Simulation summary

InGaSe2S [Cmc21] was studied in r2SCAN, where its r2SCAN-calculated ε_inf equals 7.23. NaGeB₃ [Pnnm, orthorhombic] was studied in r2SCAN, where its r2SCAN-calculated ε_inf equals 7.04.